Computed values

| Formula | Case | Functional | Remark | Result |
|---|---|---|---|---|
| CH3CH2CH2C adsorbed on Co/Si-terminated CoSi(100) | - | rev-vdW-DF2 | - | net Bader charge on the adsorbate -1.50 e; work function change on adsorption (one adsorbate per 1.17 nm²) -0.50 eV; highest harmonic wavenumber of the adsorbate 3020 cm-1 |
| Si2H6 adsorbed on Si-terminated tetragonal MoSi2(112) precovered with 4.0 N(CH3)2 per nm² | in-plane cell area 1.24 nm² | rev-vdW-DF2 | - | net Bader charge on the adsorbate 0.00 e; work function change on adsorption 0.06 eV; highest harmonic wavenumber of the adsorbate 2160 cm-1 |
| atomic Ru adsorbed on Ru(10-11) | - | rev-vdW-DF2 | - | net Bader charge on the adsorbate -0.06 e; work function change on adsorption (one adsorbate per 0.93 nm²) -0.38 eV; highest harmonic wavenumber of the adsorbate 203 cm-1 |
| clean α-Al2O3(1-102) with an adsorbed O atom | coverage of 0.82 × 10¹⁴ cm⁻² | r2SCAN+rVV10 | - | net Bader charge on the adsorbate -0.74 e; vacuum level shift on adsorption 0.45 eV; magnitude of the adsorbate's Hirshfeld spin moment 0.00 μB |
| CH3OH adsorbed on Mo(110) precovered with 7.1 F per nm² | 1.12 nm² cell | rev-vdW-DF2 | - | net Bader charge on the adsorbate 0.10 e; work function change on adsorption -0.87 eV; highest harmonic wavenumber of the adsorbate 3160 cm-1 |
| MoO2Cl2 adsorption on Si(100)-2×1 with a single H on each atom of every dimer | molecularly adsorbed at 0.85 per nm² | r2SCAN+rVV10 | at best metastable, as a reacted form is lower in r2SCAN+rVV10 | net Bader charge on the adsorbate -0.07 e; vacuum level shift on adsorption 0.07 eV |
| cyclo[CCCH(O)CHCHCH]* on Ir(211) | - | rev-vdW-DF2 | - | net Bader charge on the adsorbate -0.82 e; work function change on adsorption (one adsorbate per 1.09 nm²) -0.67 eV; highest harmonic wavenumber of the adsorbate 3087 cm-1 |
| SOCl2 adsorbed on α-cristobalite SiO2(101) with a mixed termination of 2.4 trimethylsiloxy and 2.4 OH nm⁻² | molecularly adsorbed at 0.61 per nm² | r2SCAN+rVV10 | distant slab atoms move, so it may depend on the cell's size; one of several forms of this termination; at best metastable, as a reacted form is lower in r2SCAN+rVV10 | net Bader charge on the adsorbate 0.00 e; vacuum level shift on adsorption 0.02 eV |
| CHCHCH adsorbed on the Co/Si-terminated CoSi2(110) surface | - | rev-vdW-DF2 | - | net Bader charge on the adsorbate -1.57 e; work function change on adsorption (one adsorbate per 1.21 nm²) -0.38 eV; highest harmonic wavenumber of the adsorbate 3054 cm-1 |
| CH3CH2C adsorbed on N/Ti-terminated TiN(100) | - | rev-vdW-DF2 | - | net Bader charge on the adsorbate -0.26 e; work function change on adsorption (one adsorbate per 1.07 nm²) -0.01 eV; highest harmonic wavenumber of the adsorbate 3008 cm-1 |
| Ir(cod) adsorbed on Si-terminated IrSi(011) (axes b < a < c) | cod: 1,5-cyclooctadiene | rev-vdW-DF2 | - | net Bader charge on the adsorbate -0.18 e; work function change on adsorption (one adsorbate per 1.57 nm²) -0.71 eV; highest harmonic wavenumber of the adsorbate 3027 cm-1 |
| WHOCl3 adsorbed on the W(110) surface | - | rev-vdW-DF2 | some starts fell apart, so it may be short-lived | net Bader charge on the adsorbate -1.77 e; work function change on adsorption (one adsorbate per 1.14 nm²) 0.37 eV; highest harmonic wavenumber of the adsorbate 1456 cm-1 |